Computed values

an NbOI2-type monolayer of NbOCl2, at -2% strain along the halogen-bridged axis with the other axis held, uniform polarization reversal at fixed lattice, s is the path length over all atoms
functional: r2SCAN+rVV10
remark: not checked against measurements
polar displacement of the metals along the metal-oxygen chain axis at s = 0.04 Å: 0.11 Å
polar displacement of the metals along the metal-oxygen chain axis at s = 0.1 Å: 0.09 Å
polar displacement of the metals along the metal-oxygen chain axis at s = 0.15 Å: 0.05 Å
polar displacement of the metals along the metal-oxygen chain axis at s = 0.22 Å: 0.01 Å
polar displacement of the metals along the metal-oxygen chain axis at s = 0.27 Å: 0.00 Å

monolayer NbOBr₂ (NbOI₂ type), at +4% strain along the halogen-bridged axis with the other axis held, uniform polarization reversal at fixed lattice, s is the path length over all atoms
functional: r2SCAN+rVV10
remark: not checked against measurements
polar displacement of the metals along the metal-oxygen chain axis at s = 0.04 Å: 0.10 Å
polar displacement of the metals along the metal-oxygen chain axis at s = 0.08 Å: 0.08 Å
polar displacement of the metals along the metal-oxygen chain axis at s = 0.12 Å: 0.05 Å
polar displacement of the metals along the metal-oxygen chain axis at s = 0.17 Å: 0.02 Å
polar displacement of the metals along the metal-oxygen chain axis at s = 0.22 Å: 0.00 Å